1. inward migration of nitrogen at the stepped (211) surface of iridium, the most weakly bound atom of an adsorbed layer of 9.6 N atoms/nm² (7 per cell), with the others left on the surface, from its most stable site on the surface to that up to 2.15 Å deep: RPBE on rescaled rev-vdW-DF2 geometries (remark: not checked against measurements; metastable, as a structure with two adatoms bonded lies lower) overall barrier (without zero-point energy) 1.60 eV
2. amorphous indium-zinc oxide (2:1 In:Zn), Zn atom (bonded to 4 O; 2.19 Å from the defect) at an O vacancy holding two H (charge +2; as one H on metal and a hydroxyl; the missing O was bonded to 2 In and 2 Zn; nearest metals Zn at 2.2 Å, In at 2.2 Å, Zn at 2.3 Å, In at 2.6 Å and In at 2.9 Å): r2SCAN meta-GGA (remark: not checked against measurements; a learned potential made the glass; includes a lasting rearrangement of the glass; without the cell's charged background, about 0.2 eV higher per unit of positive charge; with the core hole its sign may differ) initial-state Zn 1s binding-energy shift (relative to its element's mean in the defect-free film) 0.37 eV, initial-state Zn 1s binding-energy shift (relative to the same atom without the defect) 0.37 eV
3. c-boron nitride, carbon incorporated on the boron sublattice adjacent to hydrogen in an interstitial position, charge -1, spin 1/2, about Cs symmetry, nucleus: N with 1 C at 1.44 Å and 3 B at 1.53 to 1.61 Å, 1.44 Å from the atom with the most spin, mean of 2 alike: r2SCAN on HSE06 geometries (remark: this charge is never the stable one) quadrupole coupling eQVzz/h of ¹⁴N 1.92 MHz, net spin on the atom (in its Voronoi cell) 0.028 electrons
4. θ-TaN(0001) terminated by a full layer of NH at the sites of the next N layer, reaction N-H* + SiMe3(NMe2) → N-SiMe3* + HNMe2 (first ligand exchange), 0.89 nm² cell: rev-vdW-DF2//r2SCAN+rVV10 (remark: not checked against measurements; its electronic state is in doubt) adsorption energy before reaction (negative if bound) -0.53 eV, reaction energy (from the separated reactants to the separated products) -0.15 eV, reaction energy (from the separated reactants to the adsorbed products, before desorption) -0.55 eV, desorption energy of the gaseous product 0.40 eV
5. HfZrO4 (Pc), Al on Hf's site next to La on Zr's site, polar orthorhombic phase, Hf and Zr in alternate (001) planes, charge -1, spin 1/2, about C1 symmetry, nucleus: O with 2 Zr at 2.05 to 2.16 Å and 1 Hf at 2.12 Å, 4.57 Å from the atom with the most spin: HSE06 hybrid DFT (remark: this charge is never the stable one) principal ¹⁷O hyperfine value (smallest in size) 0.38 MHz, principal ¹⁷O hyperfine value (middle in size) 0.47 MHz, principal ¹⁷O hyperfine value (largest in size) -7.99 MHz, core-polarization part of the isotropic ¹⁷O hyperfine coupling 2.17 MHz
6. non-crystalline In–Ga–Zn oxide with [In]:[Ga]:[Zn] = 4:1:1, Ga atom (with a share of the trapped electrons; neighbours O at 1.91, 1.92 and 1.95 Å; nearest metal In at 2.82 Å; 2.52 Å from the defect) at an O vacancy holding one H (charge -1; as H on metal; the missing O was bonded to 2 In, 1 Ga and 1 Zn; nearest metals Zn at 2.0 Å, In at 2.2 Å, In at 2.3 Å, Ga at 2.5 Å and Ga at 3.3 Å): LAK ΔSCF on r2SCAN geometries (remark: not checked against measurements; a learned potential made the glass; it may ionize in a larger cell; metals trap two of the electrons, and in HSE06 such forms are almost never as stable as charge +1; without the cell's charged background, about 0.2 eV higher per unit of positive charge) core-level Ga 2p binding-energy shift (relative to its element's mean in the defect-free film) -0.61 eV
7. non-crystalline In–Ga–Zn oxide with [In]:[Ga]:[Zn] = 1:1:2, O atom (bonded to 1 In, 1 Ga and 2 Zn; 2.93 Å from the defect) at interstitial H (charge +1; as a hydroxyl; nearest metals Zn at 2.4 Å, In at 2.6 Å, In at 2.7 Å, Zn at 2.9 Å and Zn at 3.0 Å): r2SCAN meta-GGA (remark: such values missed their lab check; a learned potential made the glass) quadrupole coupling C_Q of ¹⁷O 4.58 MHz, field-gradient asymmetry η 0.34
8. originally adsorbate-free β-Si3N4(10-10) with 0.8 × 10¹⁴ N atoms/cm² each replaced by 3 Br, 1.32 nm² cell: rev-vdW-DF2//r2SCAN+rVV10 (remark: a rebuilt layer, which a real surface needn't reach) shift of the vacuum level from the unmodified surface (against the potential deep in the slab) -0.14 eV
9. Br-covered Nb(110) at a coverage of 3.3 Br atoms/nm², starting from the clean surface, reaction 1/2 Br2(g) → Br(surface), 0.92 nm² cell: r2SCAN+rVV10 (remark: this method missed its lab check) mean reaction energy (from zero up to this coverage) -3.57 eV, mean reaction energy (from 1.1 per nm² up to this coverage) -3.59 eV
10. tetragonal strontium titanium trioxide, silver incorporated on the titanium sublattice, charge -1, spin 1, about C1 symmetry, nucleus: O with 1 Ti at 1.84 Å, 1 Ag at 2.09 Å and 3 Sr at 2.57 to 2.77 Å, 2.09 Å from the atom with the most spin, mean of 3 alike: DD-PBE0 on HSE06 geometries (remark: some of the distortion may be the host's own) isotropic ¹⁷O hyperfine coupling a -37.6 MHz, axial ¹⁷O hyperfine coupling b (A∥ = a + 2b) -12.5 MHz, quadrupole coupling eQVzz/h of ¹⁷O -3.82 MHz, net spin on the atom (in its Voronoi cell) 0.146 electrons
11. amorphous indium-zinc oxide (1:3 In:Zn), Zn atom (bonded to 5 O; to 4 O without the defect; 3.95 Å from the defect) at an O vacancy holding one H (charge +1; as H on metal; the missing O was bonded to 1 In and 3 Zn; nearest metals In at 1.8 Å, Zn at 2.1 Å, Zn at 2.2 Å, Zn at 2.2 Å and In at 3.3 Å): HSE06 on r2SCAN geometries (remark: such values missed their lab check; a learned potential made the glass) quadrupole coupling C_Q of ⁶⁷Zn -21.9 MHz
12. diffusion of the interstitial H in bulk IrAl: RPBE (remark: the same calculation in r2SCAN missed its lab check) migration barrier 0.55 eV